DFT results

At the r2SCAN level, ZrNi4 in Imma shows a Zr 4d electron count per atom (filled states) of 3.2, an occupied Zr 4d band center relative to the Fermi level of -2.98 eV, a Ni 3d electron count per atom (filled states) of 8.9 and an occupied Ni 3d band center relative to the Fermi level of -1.98 eV. According to r2SCAN, GaCu6Ni in I4/mmm has a Ga 4p electron count per atom (filled states) of 2.7 and an occupied Ga 4p band center relative to the Fermi level of -4.30 eV. At the r2SCAN level, Hf4CuInC2 in P-6m2 shows a Hf 5d electron count per atom (filled states) of 2.9, an occupied Hf 5d band center relative to the Fermi level of -2.83 eV, a Cu 3d electron count per atom (filled states) of 9.6, an occupied Cu 3d band center relative to the Fermi level of -3.35 eV, an In 5s electron count per atom (filled states) of 1.1 and an occupied In 5s band center relative to the Fermi level of -5.50 eV. At the r2SCAN level, BiLuCa2O6 in P2_1/c shows a Bi 6p electron count per atom (filled states) of 1.1, a normalized first moment of the occupied Bi 6p projected density of states about the VBM of -3.77 eV, an O 2p electron count per atom (filled states) of 5.1 and a normalized first moment of the occupied O 2p projected density of states about the VBM of -1.60 eV. At the r2SCAN level, Bi3Pt3NbMg2 in Cc shows a Bi 6p electron count per atom (filled states) of 3.7 and an occupied Bi 6p band center relative to the Fermi level of -3.72 eV. According to r2SCAN, Ga5Zn2Mg in Immm has a Zn 3d electron count per atom (filled states) of 9.9, an occupied Zn 3d band center relative to the Fermi level of -8.09 eV, a Ga 4s electron count per atom (filled states) of 1.3, an occupied Ga 4s band center relative to the Fermi level of -6.15 eV, a Ga 4p electron count per atom (filled states) of 2.4 and an occupied Ga 4p band center relative to the Fermi level of -4.20 eV. At the r2SCAN+U level, Ba3FeSbO7 in I4mm shows a Ba 5p electron count per atom (filled states) of 5.9, a normalized first moment of the occupied Ba 5p projected density of states about the VBM of -11.27 eV, a Fe 3d electron count per atom (filled states) of 5.7, a normalized first moment of the occupied Fe 3d projected density of states about the VBM of -5.43 eV, a Sb 5s electron count per atom (filled states) of 0.7 and a normalized first moment of the occupied Sb 5s projected density of states about the VBM of -9.06 eV. At the r2SCAN level, PtYAs in P6_3/mmc shows an Y 4d electron count per atom (filled states) of 2.0, an occupied Y 4d band center relative to the Fermi level of -3.19 eV, a Pt 5d electron count per atom (filled states) of 8.9, an occupied Pt 5d band center relative to the Fermi level of -3.74 eV, an As 4s electron count per atom (filled states) of 1.5 and an occupied As 4s band center relative to the Fermi level of -12.02 eV. According to r2SCAN+rVV10, TlSnSbBr6 in P42nm has a Tl 6s electron count per atom (filled states) of 2.0, a normalized first moment of the occupied Tl 6s projected density of states about the VBM of -4.23 eV, a Tl 6p electron count per atom (filled states) of 0.8, a Sn 5s electron count per atom (filled states) of 1.9, a normalized first moment of the occupied Sn 5s projected density of states about the VBM of -5.61 eV and a Sn 5p electron count per atom (filled states) of 1.5. At the r2SCAN+rVV10 level, Ge2OF4 in Cc shows a F 2p electron count per atom (filled states) of 5.5 and a normalized first moment of the occupied F 2p projected density of states about the VBM of -4.15 eV. At the r2SCAN level, IrMoNbZr in F-43m shows a Zr 4d electron count per atom (filled states) of 3.0, an occupied Zr 4d band center relative to the Fermi level of -3.03 eV, a Nb 4d electron count per atom (filled states) of 4.1, an occupied Nb 4d band center relative to the Fermi level of -2.97 eV, a Mo 4d electron count per atom (filled states) of 5.5 and an occupied Mo 4d band center relative to the Fermi level of -2.19 eV. At the r2SCAN level, CoNi3Ba4S8 in Amm2 shows a Ba 5p electron count per atom (filled states) of 6.0, an occupied Ba 5p band center relative to the Fermi level of -12.92 eV, a Ni 3d electron count per atom (filled states) of 8.6, an occupied Ni 3d band center relative to the Fermi level of -2.58 eV, a Co 3d electron count per atom (filled states) of 7.5 and an occupied Co 3d band center relative to the Fermi level of -2.79 eV. According to r2SCAN, Zr6N in P-31m has a Zr 4d electron count per atom (filled states) of 2.9, an occupied Zr 4d band center relative to the Fermi level of -1.42 eV, a N 2p electron count per atom (filled states) of 4.1 and an occupied N 2p band center relative to the Fermi level of -4.88 eV. According to r2SCAN, Pt5TiSb in P4/mmm has a Ti 3d electron count per atom (filled states) of 2.7, an occupied Ti 3d band center relative to the Fermi level of -3.45 eV, a Pt 5d electron count per atom (filled states) of 9.0, an occupied Pt 5d band center relative to the Fermi level of -3.98 eV, a Sb 5s electron count per atom (filled states) of 1.6 and an occupied Sb 5s band center relative to the Fermi level of -10.69 eV. At the r2SCAN level, TbOsGa3 in Pm-3m shows a Tb 5d electron count per atom (filled states) of 2.4, an occupied Tb 5d band center relative to the Fermi level of -2.89 eV, an Os 5d electron count per atom (filled states) of 7.1, an occupied Os 5d band center relative to the Fermi level of -2.31 eV, a Ga 4s electron count per atom (filled states) of 1.0 and an occupied Ga 4s band center relative to the Fermi level of -6.77 eV. At the r2SCAN+rVV10 level, InScGeBr6 in P312 shows a Sc 3d electron count per atom (filled states) of 1.6, an In 5s electron count per atom (filled states) of 1.9, a normalized first moment of the occupied In 5s projected density of states about the VBM of -2.40 eV, an In 5p electron count per atom (filled states) of 0.8, a Ge 4s electron count per atom (filled states) of 2.0 and a normalized first moment of the occupied Ge 4s projected density of states about the VBM of -6.48 eV. At the r2SCAN level, SrRu2C2 in Fddd shows a Ru 4d electron count per atom (filled states) of 7.0, an occupied Ru 4d band center relative to the Fermi level of -3.37 eV, a C 2p electron count per atom (filled states) of 3.2 and an occupied C 2p band center relative to the Fermi level of -4.85 eV. At the r2SCAN level, In3Rh2RuMg3 in P-62m shows a Ru 4d electron count per atom (filled states) of 7.7, an occupied Ru 4d band center relative to the Fermi level of -1.64 eV, a Rh 4d electron count per atom (filled states) of 8.7, an occupied Rh 4d band center relative to the Fermi level of -1.95 eV, an In 5s electron count per atom (filled states) of 1.3 and an occupied In 5s band center relative to the Fermi level of -6.03 eV. According to r2SCAN, Au2NbTi3C2 in P3m1 has a C 2p electron count per atom (filled states) of 3.3 and an occupied C 2p band center relative to the Fermi level of -3.72 eV. At the r2SCAN level, SnMgTeO6 in P-31c shows a Te 5p electron count per atom (filled states) of 1.2, a normalized first moment of the occupied Te 5p projected density of states about the VBM of -5.15 eV, an O 2p electron count per atom (filled states) of 5.1 and a normalized first moment of the occupied O 2p projected density of states about the VBM of -2.33 eV. According to r2SCAN, GaRhMg2Ba in P4/mmm has a Ga 4p electron count per atom (filled states) of 2.9 and an occupied Ga 4p band center relative to the Fermi level of -2.03 eV. At the r2SCAN level, In2Co2Y5 in P-1 shows an Y 4d electron count per atom (filled states) of 2.1, an occupied Y 4d band center relative to the Fermi level of -1.64 eV, a Co 3d electron count per atom (filled states) of 7.9, an occupied Co 3d band center relative to the Fermi level of -1.94 eV, an In 5s electron count per atom (filled states) of 1.2 and an occupied In 5s band center relative to the Fermi level of -5.58 eV. According to r2SCAN+rVV10, CaKGeCl5 in C2/c has a K 3p electron count per atom (filled states) of 6.0, a normalized first moment of the occupied K 3p projected density of states about the VBM of -12.18 eV, a Ge 4s electron count per atom (filled states) of 1.9, a normalized first moment of the occupied Ge 4s projected density of states about the VBM of -5.49 eV, a Ge 4p electron count per atom (filled states) of 1.5 and a Cl 3p electron count per atom (filled states) of 5.6. According to r2SCAN, Ga5Pd2MgCa2 in P4/mbm has a Pd 4d electron count per atom (filled states) of 9.3, an occupied Pd 4d band center relative to the Fermi level of -3.58 eV, a Ga 4s electron count per atom (filled states) of 1.3, an occupied Ga 4s band center relative to the Fermi level of -6.30 eV, a Ga 4p electron count per atom (filled states) of 2.5 and an occupied Ga 4p band center relative to the Fermi level of -2.82 eV. At the r2SCAN+rVV10 level, KAs4O6Br in P6/mmm shows an O 2p electron count per atom (filled states) of 4.8, a normalized first moment of the occupied O 2p projected density of states about the VBM of -3.90 eV, a Br 4p electron count per atom (filled states) of 5.6 and a normalized first moment of the occupied Br 4p projected density of states about the VBM of -1.27 eV. At the r2SCAN level, GaMg6Si in Amm2 shows a Ga 4s electron count per atom (filled states) of 1.7, an occupied Ga 4s band center relative to the Fermi level of -6.34 eV, a Ga 4p electron count per atom (filled states) of 3.8, an occupied Ga 4p band center relative to the Fermi level of -2.39 eV, a Si 3p electron count per atom (filled states) of 4.2 and an occupied Si 3p band center relative to the Fermi level of -2.76 eV. According to r2SCAN, TaInSr2O6 in Fm-3m has an O 2p electron count per atom (filled states) of 5.1 and a normalized first moment of the occupied O 2p projected density of states about the VBM of -1.92 eV. At the r2SCAN level, AgAuBr2F3 in P-1 shows a F 2p electron count per atom (filled states) of 5.6 and a normalized first moment of the occupied F 2p projected density of states about the VBM of -3.18 eV. At the r2SCAN+rVV10 level, C18H15NO3 in P-1 shows a C 2p electron count per atom (filled states) of 2.7, a normalized first moment of the occupied C 2p projected density of states about the VBM of -4.71 eV, a H 1s electron count per atom (filled states) of 0.7, a normalized first moment of the occupied H 1s projected density of states about the VBM of -5.02 eV, an O 2p electron count per atom (filled states) of 4.5 and a normalized first moment of the occupied O 2p projected density of states about the VBM of -3.67 eV. At the r2SCAN level, GaAuMn2 in P4/mmm shows a Ga 4p electron count per atom (filled states) of 2.8 and an occupied Ga 4p band center relative to the Fermi level of -3.64 eV. According to r2SCAN, TlBa2O7H7 in C2/c has a Tl 6s electron count per atom (filled states) of 0.8, a normalized first moment of the occupied Tl 6s projected density of states about the VBM of -5.20 eV, a Tl 6p electron count per atom (filled states) of 0.8, a normalized first moment of the occupied Tl 6p projected density of states about the VBM of -2.96 eV, a Ba 5p electron count per atom (filled states) of 5.9 and a normalized first moment of the occupied Ba 5p projected density of states about the VBM of -10.13 eV. According to r2SCAN, GaLaN in R-3m has a La 5d electron count per atom (filled states) of 1.6, an occupied La 5d band center relative to the Fermi level of -3.52 eV, a La 4f electron count per atom (filled states) of 0.2, an occupied La 4f band center relative to the Fermi level of -2.75 eV, a Ga 4s electron count per atom (filled states) of 0.9 and an occupied Ga 4s band center relative to the Fermi level of -7.18 eV.